With DFT-HSE06, we obtain for the neutral Ag vacancy (V_Ag) in a sheet of Ag1 Br1 Cl1 (36-atom cell) (remark: doubtful: the run may have ended in a false, metastable or unconverged electronic or spin state) a work function Φ of 6.72 eV.
With BEEF-vdW, we obtain for a Fe atom occupying a Mo lattice site (Fe_Mo) (next to 8 Mo) in ordered W0.375Mo0.625 (Im-3m) (1 in 20) (remark: doubtful: it includes the strain energy of another functional's geometry) a substitution energy of 0.61 eV.
Calculations on a (110)-oriented surface of Mn1 Pd4 Ti3 (P4/mmm) (8.7 Å film) with DFT-r2SCAN yield a surface energy of 1.95 J m-2.
With DFT-PBEsol, we obtain for Co5 Ru2 (R-3m) a volume of 11.5 Å³ per atom.
With DFT-PBEsol, we obtain for the (010) surface of Au7Zn2Ga2 (Imm2) (12.4 Å film) (remark: doubtful) an electronic density of states near the Fermi level (within about 0.2 eV) of 0.275 states/eV per atom.
Calculations on a (001) surface slab of Ba2 Cu1 O8 P2 (about 13 Å thick) with HISS (remark: not the ground state) yield a calculated VBM–CBM gap of 4.75 eV.
With rVV10, we obtain for a sheet of NbMoSe3Te (Pmn21) (3 layers) (remark: doubtful) a work function Φ of 5.57 eV.
With DFT (LDA), we obtain for the (100) surface of V5Cr (Cmmm) (6.2 Å film) an electronic density of states near the Fermi level (within about 0.2 eV) of 1.694 states/eV per atom.
With r²SCAN+rVV10, we obtain for a nanosheet of Ca1 Cl6 Mn1 (C2) (1 layer) a mean nearest-neighbour (NN) spacing of 2.336 angstrom, a thickness between the outermost atoms of 2.688 angstrom and a lattice parameter a of 6.490 angstrom.
Calculations on a Zr atom occupying a Ti lattice site (Zr_Ti) in Al2 Au1 Ti1 (P4/mmm) (12.5% Zr) with DFT-HSE06 yield an electronic density of states near the Fermi level (within about 0.4 eV) of 0.357 states/eV per atom.
With DFT-HSE06, we obtain for an Al atom occupying a Mg lattice site (Al_Mg) (next to 5 Mg, 8 Rh and 1 Sc) in Mg4 Rh5 Sc1 (P4/mmm) (1 in 16) a substitution energy of -1.63 eV.
Calculations on neutral interstitial Si (Si_i) in ordered Ge0.75Si0.25 (I-42d) (64-atom cell) with DFT-r2SCAN yield a maximum atomic displacement in the host lattice of 0.097 angstrom.
Calculations on La2Zn3Ga2 (C2/m) with SevenNet-0 (machine-learned potential) yield a volume of 21.8 Å³ per atom.
Calculations on a nanosheet of O3 Sn2 Zn1 (Pmmn) (1 layer) with DFT (LDA) yield a cleaving energy of 0.23 J m-2.
Calculations on a Ti atom occupying a Hf lattice site (Ti_Hf) (site 1 of 3) in C4 Hf5 N1 (C2/m) (1 in 15) with r²SCAN+D3(BJ) yield a substitution energy of 0.59 eV.
Calculations on Ag1 Ni3 Sn3 (Cm) with DFT-PBEsol yield a formation energy per atom of -0.14 eV per atom.
Calculations on the neutral O vacancy (V_O) (3-fold site) in Ag1 Cr2 O8 Sc1 (I-4m2) (36-atom cell, from the pure elements) with DFT-r2SCAN (remark: doubtful) yield an energy of formation of 2.43 eV.
With DFT-r2SCAN, we obtain for a (110)-oriented surface of Cu1 In1 Sn2 (P4/mmm) (11.3 Å film) a surface energy of 0.33 J m-2.
With DFT (LDA), we obtain for the (100) surface of HfNi7As2 (I4/mmm) (7.4 Å film) a work function Φ of 4.40 eV.
Calculations on Fe1 Ga5 Hf1 (P4/mmm) with AM05 yield a calculated VBM–CBM gap of 0.00 eV.
Calculations on Br substituting for Cl in CuH3NCl (I213) (1 in 8) with DFT-HSE06 yield a calculated maximum gap around the Fermi energy of 3.568 eV and a calculated occupied-unoccupied gap of 3.568 eV.
With optPBE-vdW, we obtain for a (110)-oriented surface of Au2 Ga1 Mn1 (Fm-3m) (8.9 Å film) (remark: doubtful: it includes the strain energy of another functional's geometry) a surface energy of 0.78 J m-2.
With DFT-r2SCAN, we obtain for the neutral P vacancy (V_P) (next to 5 Co and 1 Ni) in Co3 Ni1 P4 (Pm) (32-atom cell) an electronic density of states near the Fermi level (within about 0.4 eV) of 0.459 states/eV per atom.
With DFT-r2SCAN, we obtain for a (110)-oriented surface of Au1 Nb3 (P4/mmm) (4.8 Å film) a surface energy of 1.94 J m-2.
With DFT (LDA), we obtain for Cs1 Te5 Ti1 U1 (Pmma) a calculated VBM–CBM gap of 0.00 eV.
Calculations on a Co atom occupying a Fe lattice site (Co_Fe) in ferric titanate (C2/c) (1 in 8) with DFT-PBEsol yield a substitution energy of 1.21 eV.
Calculations on Be2 Se3 Zn1 (Cc) with DFT-r2SCAN yield a volume of 18.9 Å³ per atom.
Calculations on a neutral Co-on-Sb antisite in CoNiInSb (Pmma) (32-atom cell, from the pure elements) with DFT-r2SCAN yield an energy of formation of 2.29 eV.
Calculations on a (010)-oriented surface of B1 Cu1 Ir1 (Fdd2) (9.9 Å film) with MS-PBEl yield an electronic density of states near the Fermi level (within about 0.2 eV) of 0.293 states/eV per atom.
Calculations on Ge substituting for Si in NbNiSi (P4/nmm) (1 in 8) with r²SCAN+rVV10 yield an electronic density of states near the Fermi level (within about 0.4 eV) of 0.663 states/eV per atom.
Calculations on a (110)-oriented surface of Ag1 Br3 Mn1 (C2/m) (11.5 Å film) with HISS yield an electron affinity χ of 3.61 eV.
With r²SCAN+SOC, we obtain for the neutral Nb vacancy (V_Nb) (next to 4 Nb and 4 W) in Nb5 W1 (Cmmm) (24-atom cell) an electronic density of states near the Fermi level (within about 0.4 eV) of 1.134 states/eV per atom.